{"compound": "Sr4GeTeI2", "space_group": "P2/m", "method": "PET-OMAD-S (machine-learned potential)", "compression modulus [GPa]": 22}
{"compound": "Al2BP3", "space_group": "P3m1", "system": "+1% uniaxial deformation along [0001]", "method": "r2SCAN", "lowest optical-branch frequency at the BZ center (negative for an imaginary mode) [cm-1]": 102.6, "isotropic average of the lattice thermal conductivity tensor at room temperature [W m⁻¹ K⁻¹]": 31.55, "phonon thermal conductivity perpendicular to the c-axis at room temperature [W m⁻¹ K⁻¹]": 29.92, "c-axis lattice thermal conductivity at room temperature [W m⁻¹ K⁻¹]": 34.81, "lattice thermal conductivity (κ_xx + κ_yy + κ_zz)/3 at room temperature with one isotope per element [W m⁻¹ K⁻¹]": 31.68}
{"compound": "CuPt4", "space_group": "I4/m", "method": "HSE06", "lowest optical-branch frequency at the BZ center (negative for an imaginary mode) [cm-1]": 105.9}
{"compound": "Be3ZnSe4", "space_group": "P-43m", "system": "(110) plane strained biaxially by +1.5%", "method": "PBEsol", "ΔE vs. the undeformed cell [meV atom⁻¹]": 3.765, "avg. in-plane stress (+ = tension) [GPa]": 2.325}